formula & functional & result \\
\hline
Ni_S in free-standing monolayer 2H-MoS2 & rev-vdW-DF2 & stable charge state at midgap Fermi level 0.00 e \\
Bi on Se's site in free-standing monolayer 2H-WSe2 & DFT-HSE06 & stable charge state at midgap Fermi level -1 e; highest thermodynamically stable charge state 0.00 e; minimum stable charge state -1 e \\
Pd_Mo in free-standing monolayer 2H-MoSe2 & rev-vdW-DF2 & stable charge state at midgap Fermi level 0.00 e \\
Co_ad on free-standing ML 2H-MoTe2 & dielectric-dependent range-separated hybrid r2SCAN & stable charge state at midgap Fermi level 1 e; highest thermodynamically stable charge state 1 e; minimum stable charge state -1 e \\